With r2SCAN+SOC, we obtain for SnSb$_3$ (Pmm2) a V/N of 30 A^3/atom. With PBEsol, we obtain for NiMoSi$_2$ (P4/nmm) (remark: doubtful) a bulk resistivity at room temperature of 33 μΩ·cm. Calculations on Sr$_2$HFCl$_2$ (P$\bar{4}$m2) with r2SCAN (remark: doubtful) yield a hole effective mass m$_h$* harmonically averaged over directions of 1.938 m0. Calculations on AuLaTe$_2$ (Pnnm) with HSE06 yield a calculated E$_{gap}$ of 2.0 eV.